{"formula": "α-cristobalite SiO2(101) with a single-silanol density of 4.9 × 10^14 cm⁻²", "case": "etch step (*CH2)(*O)2SiF + H(g) → (*O)2SiHF + *CH2• (H• breaking the Si-C back bond, from the Si side; CH2 in place of one of the site's O neighbours), surface unit cell of 1.63 nm²", "xc": "transition-state theory on ωB97M-V//r2SCAN+rVV10", "remark": "r2SCAN+rVV10 missed its lab check on barriers; semilocal DFT tends to lower or remove radicals' barriers", "log10 of the reaction rate per free site (s⁻¹) from the gas at 1 Torr and 25 °C": -13.9, "log10 of the reaction rate per free site (s⁻¹) from the gas at 1 Torr and 250 °C": -5.9, "log10 of the reaction rate per free site (s⁻¹) from the gas at 1 Torr and 600 °C": -1.8}
{"formula": "Si(111), with one H on each top Si atom", "case": "etch step H2O2(g) → H2O (near the surface, with no covalent bond to it) + O (on a further Si and a further H), with the surface's Si-H parted (the first reaction of H2O2 near the Si-Si back bond of (*Si)Si(OH)3; once the site has reacted with 2 H2O), 1.15 nm² cell", "xc": "transition-state theory on RPBE//r2SCAN+rVV10", "remark": "r2SCAN+rVV10 missed its lab check on barriers; another bond may react more easily", "log10 of the reaction rate per free site in s⁻¹ from the gas phase at 1 Torr and 25 °C": -7.3, "log10 of the reaction rate per free site in s⁻¹ from the gas phase at 1 Torr and 250 °C": -3.7, "log10 of the reaction rate per free site in s⁻¹ from the gas phase at 1 Torr and 600 °C": -1.7, "log10 of the rate constant in s⁻¹ for passage from the adsorbed state through the TS at 25 °C": 1.7}